compound, space group, functional, remark, E_f [eV/atom], measured
ScIn2AlO6, R3, MACE-MPA-0+D3(BJ) (machine-learned potential), -, -2.6, -
tetragonal AgCuMn2Sb2, P-4m2, DFT (PBEsol), -, 0.2, -
rhombohedral In2GaAlP4, R3m, SevenNet-0+D3(BJ) (machine-learned potential), -, -0.3, -
SbVS4, P3m1, DFT-LDA, doubtful: it includes the strain energy of another functional's geometry, -0.5, -
delta1-MoN, -, DFT-LDA, -, -0.8, MoN (phase not stated): formation enthalpy = -17 kcal/mol
tetragonal CdSnSe2, P4mm, rev-vdW-DF2, -, -0.2, -
orthorhombic NbMo, Cmmm, MACE-MPA-0 (machine-learned potential), -, -0.1, -
cubic NaZn13, Fm-3c, SevenNet-l3i5 (machine-learned potential), -, -0.1, -
orthorhombic W2MoO9, Cmmm, DFT (PBE), -, -2.1, -
monoclinic InGa5P3As3, Pm, DFT (PBEsol), -, -0.3, -
orthorhombic PbSi3CGe3, Pmm2, PET-OMAD-S (machine-learned potential), -, 0.3, -
trigonal HfTi2CN2, P-3m1, DFT (r2SCAN), -, -1.7, -
monoclinic Ta3NbN4, C2/m, DFT (PBEsol), -, -1.3, -
Al5NAs4, R3m, revTPSS, doubtful: it includes the strain energy of another functional's geometry, -0.4, -
hexagonal WZrS3Te, P-6m2, PBE+D3(BJ), -, -0.9, -
rhombohedral PbGeAs2, R3m, PBEsol+D3(BJ), doubtful: it includes the strain energy of another functional's geometry, 0.3, -
cubic Mg3ZnTe4, Pm-3m, DFT (PBE), -, -0.6, -
rhombohedral ZrTiGe2, R-3m, DFT-LDA, -, -0.7, -
tetragonal InTaO4, P-4m2, DFT (PBE), -, -2.2, -
CaSi6N8, Imm2, PBEsol+D3(BJ), -, -1.4, -
Cu3CTe, Pmmm, DFT-LDA, -, 0.5, -
TaNbN2, Pmm2, DFT (PBE), -, -1.2, -
MoTiN2, C2, DFT (PBEsol), -, -1.1, -
trigonal La2Y2Lu2O9, P3m1, MACE-MPA-0 (machine-learned potential), -, -3.6, -
orthorhombic In5P2As2Sb, Imm2, WC, doubtful: it includes the strain energy of another functional's geometry, -0.1, -
tetragonal Ba4MoCr3O12, I4/mmm, PBE+U, -, -2.7, -
Si2CGe, Pmn21, DFT (r2SCAN), -, 0.1, -
monoclinic Zn2SnGeN4, Pc, PBE+D3, doubtful: it includes the strain energy of another functional's geometry, -0.1, -
rhombohedral CaFe2TiO6, R3, TPSS, doubtful: it includes the strain energy of another functional's geometry, -2.2, -
monoclinic WMo4S10, Cm, DFT-LDA, doubtful: it includes the strain energy of another functional's geometry, -1.1, -
trigonal In2GaAl3N6, P3m1, PW91, doubtful: it includes the strain energy of another functional's geometry, -0.4, -
AgCuAl4, P4/mmm, SevenNet-l3i5 (machine-learned potential), -, 0.0, -